Computed values

| Crystal | Space group | Case | Functional | Result |
|---|---|---|---|---|
| SnCuAs2(1 1 0) surface | I-42d, No. 122 | 6.2 Å film | DFT-PBE | mean nearest-neighbour distance 2.525 angstrom; slab thickness d between the centres of the outermost atoms 4.368 angstrom; min. internuclear distance 2.405 angstrom |
| indium(I) chloride (InCl) | Cmcm, No. 63 | (1 0 0) slab, 4.3 Å film | DFT (r2SCAN) | surface formation energy 0.1 J m-2 |
| Al4P2AsSb | Cm | (010) surface, 10.1 Å film | HSE06@PBE | calculated min. direct gap 1.540 eV |
| CoO8I2 | R-3, No. 148 | free-standing 2D crystal, 1 layer | rev-vdW-DF2 | magnetic moment 0.1 μB per atom |
| MnNa2Cl4(0 1 0) surface | Pbam, No. 55 | 17.6 Å film | BLYP | maximum atom-resolved spin moment 4.474 Bohr magnetons |
| PbSnTe2 | R-3m | (11-20) surface, 4.5 Å film | DFT-PBEsol | ionisation energy 4.5 eV |
| SnKCsCl6(1 1 0) surface | F-43m, No. 216 | 11.1 Å film | DFT-PBE | surface formation energy 0.1 J m-2 |
| AlScN2 | P3m1, No. 156 | - | DFT-PBEsol | cell length a 3.327 angstrom; lattice constant c 5.118 angstrom |